Simulation summary

With r2SCAN meta-GGA, we obtain for the (10$\bar{1}$2) facet of SrAgSb (P6$_{3}$/mmc, no. 194) a γ$_{surf}$ of 0.68 J/m2.